Computed values

With BEEF-vdW on rescaled rev-vdW-DF2 geometries, we obtain for B migration toward the interior of CoAl at its Al/Co-terminated (110) facet (1.5 B atoms/nm², from its most stable site up to 2.15 Å deep to that 2.15 to 4.3 Å deep) (remark: not checked against measurements; run without spin, though it may be magnetic; a host atom moved far off its site; not the effective barrier, as the route passes a lower minimum that would trap the atom) an energy of the saddle point relative to the starting site (without zero-point energy) of 2.45 eV.